First-principles data

At the GW (G₀W₀@r²SCAN) level, PF3 [#40] shows a calculated direct gap Eg,dir of 10.58 eV. According to HSE06 hybrid DFT, NaBa2Fe2N3 [#15] has a calculated direct gap Eg,dir of 1.632 eV and a largest atomic spin magnetic moment of 3.099 Bohr magnetons. According to DFT-LDA, C4H9N [#14] (under +2.25% shear between [100] and [010]) (remark: doubtful: the cell may not be fully relaxed) has a calculated direct gap Eg,dir of 3.800 eV. According to HSE06 hybrid DFT, La2TaNbO8 [C2] (+0.8% biaxial strain in the (100) plane) has a calculated direct gap Eg,dir of 5.636 eV.